DFT results

Y2AuAlO5 (P-6m2) by r²SCAN, averaged at 300 K, over all directions -> avg. mh* 1.19 mₑ
Sn2Se3 (#12) by r²SCAN+rVV10 -> shear modulus μ 11 GPa, Young's modulus 29 GPa
Mg24Zn7TiS32 (#221), (1 0 0)-oriented surface by DFT-PBEsol -> surface energy 0.45 J m-2
Na2MgGeO4 (#7), (0 1 0)-oriented surface by DFT-r2SCAN -> ionization energy 5.34 eV
Cs5Ba4Ta4O16 (#65) by r²SCAN+rVV10 -> ρ 6.02 g/cc, energy relative to competing phases 36 meV per atom, crystal binding energy relative to isolated atoms 6.04 eV per atom, DOS at the Fermi level 0.05 per eV per atom
TlPt2Se3 (#164) by r²SCAN+rVV10 -> E_form -0.50 eV per atom
TiZnGa2 (#123), (1 0 0)-oriented surface by r²SCAN+rVV10 -> surface energy 1.69 J m-2
LuNiGa4 (#63), H interstitial defect by DFT-r2SCAN -> binding energy for single-H insertion -0.63 eV, volume change on inserting one H atom 3.9 Å³, difference in total cell magnetic moment (with minus without one interstitial H atom) 0.00 μ_B